First-principles data

MACE-MPA-0 (machine-learned potential) predicts that tungsten chromium nitride (WCr$_{3}$N$_{4}$) [P$\bar{6}$m2] has a compression modulus of 280 GPa.